Compound; Case; Theory; Remark; Free enthalpy of reaction Δ_rG at 100 °C and 1 bar [kJ/mol]; Free enthalpy of reaction Δ_rG at 200 °C and 1 bar [kJ/mol]; Free enthalpy of reaction Δ_rG at 300 °C and 1 bar [kJ/mol]; Free enthalpy of reaction Δ_rG at 400 °C and 1 bar [kJ/mol]
gas-phase reaction Hf(CH3O)3Cp + B(OH)(OSiH3)2 → Hf(OB(OSiH3)2)(CH3O)3 + CpH; "second reactant: a molecular model of boron's hydroxyl; surface modeled: silica"; ωB97M-V//ωB97X-D3(BJ); not checked against measurements; -5.0; -5.0; -4.9; -4.5
protonolysis reaction MoOF4(g) + CH3OH(g) → MoO(CH3O)F3(g) + HF(g); -; ωB97M-V//ωB97X-D3(BJ); this method missed its lab check on transition metals' reaction enthalpies; -1.3; -0.1; 1.1; 2.2
gas-phase reaction HfI4 + Si(OSiH3)3 → HfI3 + SiI(OSiH3)3; "second reactant: a molecular model of an E′ centre, which is a threefold Si with an unpaired electron; surface modeled: silica"; ωB97M-V//ωB97X-D3(BJ); "not checked against measurements; strong spin-orbit coupling is left out"; -10.0; -11.2; -12.6; -14.0